Computed values

| Crystal | Space group | Functional | Elastic stiffness c44 [GPa] | Voigt-Reuss-Hill Poisson ratio ν_VRH | Polycrystalline longitudinal elastic wave velocity vl [km s⁻¹] | Speed of sound (shear waves, polycrystal) [km s⁻¹] | Debye characteristic temperature from elastic data [K] |
|---|---|---|---|---|---|---|---|
| In5P3Bi2 | No. 119 | DFT (r2SCAN) | 27.73 | 0.303 | 3.743 | 1.989 | 212.1 |